r²SCAN+U run on orthorhombic F4 Fe1 Zn1 in Cmmm, no. 65 finished: enthalpy of formation = -2.56 eV atom⁻¹
r²SCAN+U run on trigonal Fe2 Ga1 Li3 O6 in P-3m1, no. 164 finished: enthalpy of formation = -2.03 eV atom⁻¹
PBE run on AuIrF7 in Imma finished: enthalpy of formation = -1.28 eV atom⁻¹
r2SCAN run on tetragonal Ir2 La2 P3 Pt2 in I-4m2, no. 119 finished: enthalpy of formation = -1.26 eV atom⁻¹